Computed values

Calculations on Li3Pt2In3 [#160] with DFT-r2SCAN yield a reflectance (450 nm) of 34 %, a reflectance (550 nm) of 59 %, a reflectance (633 nm) of 81 % and a reflectance (650 nm) of 83 %.

Calculations on YPdPtAu [#47] with DFT-r2SCAN yield a reflectance (450 nm) of 57 %, a reflectance (550 nm) of 57 %, a reflectance (633 nm) of 59 % and a reflectance (650 nm) of 59 %.

With DFT-r2SCAN, we obtain for LaAuGa [P-6m2] a reflectance (450 nm) of 47 %, a reflectance (550 nm) of 48 %, a reflectance (633 nm) of 51 % and a reflectance (650 nm) of 51 %.

Calculations on LaMg2Cu [#63] with DFT-r2SCAN yield a reflectance (450 nm) of 67 %, a reflectance (550 nm) of 69 %, a reflectance (633 nm) of 68 % and a reflectance (650 nm) of 68 %.

With DFT-r2SCAN, we obtain for Ni2AuIn [#119] a reflectance (450 nm) of 46 %, a reflectance (550 nm) of 50 %, a reflectance (633 nm) of 57 % and a reflectance (650 nm) of 58 %.

Calculations on Cu15Zn [#123] with DFT-r2SCAN yield a reflectance (450 nm) of 58 %, a reflectance (550 nm) of 68 %, a reflectance (633 nm) of 75 % and a reflectance (650 nm) of 78 %.

With DFT-r2SCAN, we obtain for Ba4SrInAl5 [P-6m2] a reflectance (450 nm) of 46 %, a reflectance (550 nm) of 49 %, a reflectance (633 nm) of 51 % and a reflectance (650 nm) of 51 %.

With DFT-r2SCAN, we obtain for TiMo3 [Immm] a reflectance (450 nm) of 60 %, a reflectance (550 nm) of 61 %, a reflectance (633 nm) of 63 % and a reflectance (650 nm) of 63 %.

Calculations on HfZnGa [#12] with DFT-r2SCAN yield a reflectance (450 nm) of 48 %, a reflectance (550 nm) of 48 %, a reflectance (633 nm) of 48 % and a reflectance (650 nm) of 48 %.

With DFT-r2SCAN, we obtain for Ca2Pd5In [I4/mmm] a reflectance (450 nm) of 50 %, a reflectance (550 nm) of 54 %, a reflectance (633 nm) of 58 % and a reflectance (650 nm) of 59 %.

With DFT-r2SCAN, we obtain for Ag2Nb3TeSe6 [#38] a reflectance (450 nm) of 39 %, a reflectance (550 nm) of 38 %, a reflectance (633 nm) of 38 % and a reflectance (650 nm) of 39 %.

Calculations on SrRhCuSb2 [P4/nmm] with DFT-r2SCAN yield a reflectance (450 nm) of 29 %, a reflectance (550 nm) of 31 %, a reflectance (633 nm) of 49 % and a reflectance (650 nm) of 50 %.

With r²SCAN+rVV10, we obtain for lanthanum monotelluride [#194] a reflectance (450 nm) of 23 %, a reflectance (550 nm) of 16 %, a reflectance (633 nm) of 15 % and a reflectance (650 nm) of 15 %.

With DFT-r2SCAN, we obtain for Sr2Ir4GeSb3 [#115] a reflectance (450 nm) of 41 %, a reflectance (550 nm) of 45 %, a reflectance (633 nm) of 52 % and a reflectance (650 nm) of 53 %.

Calculations on Ba3AgGa2 [#65] with DFT-r2SCAN yield a reflectance (450 nm) of 52 %, a reflectance (550 nm) of 55 %, a reflectance (633 nm) of 60 % and a reflectance (650 nm) of 61 %.

With DFT-r2SCAN, we obtain for Chevrel-phase BiMo6Se8 a reflectance (450 nm) of 45 %, a reflectance (550 nm) of 44 %, a reflectance (633 nm) of 39 % and a reflectance (650 nm) of 39 %.

Calculations on TaNi2Ru [P4/mmm] with DFT-r2SCAN yield a reflectance (450 nm) of 61 %, a reflectance (550 nm) of 65 %, a reflectance (633 nm) of 65 % and a reflectance (650 nm) of 66 %.

With DFT-r2SCAN, we obtain for LaAu4Ga [#63] a reflectance (450 nm) of 50 %, a reflectance (550 nm) of 62 %, a reflectance (633 nm) of 68 % and a reflectance (650 nm) of 68 %.

With DFT-r2SCAN, we obtain for ScHf2Zr4 [R-3m] a reflectance (450 nm) of 59 %, a reflectance (550 nm) of 61 %, a reflectance (633 nm) of 59 % and a reflectance (650 nm) of 58 %.

With DFT-r2SCAN, we obtain for SrAlSn3 [C2/m] a reflectance (450 nm) of 64 %, a reflectance (550 nm) of 63 %, a reflectance (633 nm) of 63 % and a reflectance (650 nm) of 63 %.

Calculations on Ir2InGa [P4/mmm] with DFT-r2SCAN yield a reflectance (450 nm) of 41 %, a reflectance (550 nm) of 43 %, a reflectance (633 nm) of 47 % and a reflectance (650 nm) of 49 %.

Calculations on Sb4Te2S [#166] with r²SCAN+rVV10 yield a reflectance (450 nm) of 65 %, a reflectance (550 nm) of 63 %, a reflectance (633 nm) of 59 % and a reflectance (650 nm) of 59 %.

Calculations on HgCdTeSe [#160] with r²SCAN+rVV10 yield a reflectance (450 nm) of 33 %, a reflectance (550 nm) of 32 %, a reflectance (633 nm) of 30 % and a reflectance (650 nm) of 30 %.

With DFT-r2SCAN, we obtain for BaYGa [#129] a reflectance (450 nm) of 51 %, a reflectance (550 nm) of 51 %, a reflectance (633 nm) of 50 % and a reflectance (650 nm) of 48 %.

With DFT-r2SCAN, we obtain for Ba2Rh2Si [#15] a reflectance (450 nm) of 50 %, a reflectance (550 nm) of 48 %, a reflectance (633 nm) of 47 % and a reflectance (650 nm) of 48 %.

Calculations on Sn3P4 [#166] with r²SCAN+rVV10 yield a reflectance (450 nm) of 46 %, a reflectance (550 nm) of 46 %, a reflectance (633 nm) of 44 % and a reflectance (650 nm) of 45 %.

With DFT-r2SCAN, we obtain for Pt4Sn12Bi [#204] a reflectance (450 nm) of 65 %, a reflectance (550 nm) of 63 %, a reflectance (633 nm) of 65 % and a reflectance (650 nm) of 66 %.

With DFT-r2SCAN, we obtain for Sr2MgAg3In4 [#115] a reflectance (450 nm) of 48 %, a reflectance (550 nm) of 69 %, a reflectance (633 nm) of 76 % and a reflectance (650 nm) of 77 %.

Calculations on SrAgSb2 [#129] with r²SCAN+rVV10 yield a reflectance (450 nm) of 22 %, a reflectance (550 nm) of 45 %, a reflectance (633 nm) of 63 % and a reflectance (650 nm) of 64 %.

Calculations on Pd3Pt2Ag [#123] with DFT-r2SCAN yield a reflectance (450 nm) of 64 %, a reflectance (550 nm) of 69 %, a reflectance (633 nm) of 72 % and a reflectance (650 nm) of 73 %.

Calculations on Au2InSn3 [#72] with DFT-r2SCAN yield a reflectance (450 nm) of 68 %, a reflectance (550 nm) of 69 %, a reflectance (633 nm) of 72 % and a reflectance (650 nm) of 74 %.

With DFT-r2SCAN, we obtain for Zr2S3 [#163] a reflectance (450 nm) of 23 %, a reflectance (550 nm) of 15 %, a reflectance (633 nm) of 36 % and a reflectance (650 nm) of 40 %.